First-principles data

interstitial O in a stack of amorphous HfO2 and amorphous SiO2 between TiN(001) electrodes with 1.7 more O per nm², 9.4 Å from the electrode's outer plane at interface 1 (with the amorphous HfO2) and 2.8 Å from the boundary between the oxides, in the amorphous HfO2, 8.6×10¹³ per cm²; r2SCAN meta-GGA (remark: one site in one model; includes another atom's leaving its site; includes a wider rearrangement of the stack; only one void was searched; not checked against measurements); defect formation energy for electrons exchanged with the electrode Fermi level, with respect to O₂ molecules -6.20 eV